{"formula": "EuScSi2O7", "sg": "C2", "xc": "DFT (r2SCAN)", "m*_DOS (electrons) [mₑ]": 10, "effective density of states in the conduction band at 300 K [per cm³]": 8.1e+20, "energy distance to the next-lowest conduction band with the same spin orientation [eV]": 4.27, "exchange splitting between the conduction band minima of the two spin channels [eV]": 3.85, "effective mass of holes [mₑ]": 5.3, "hole DOS effective mass [mₑ]": 5.3}
{"formula": "La4SnS3", "sg": "I4/mmm", "xc": "r²SCAN+rVV10", "average Bader charge of La [e]": 1.57, "average Bader charge of Sn [e]": -1.74, "average Bader charge of S [e]": -1.52}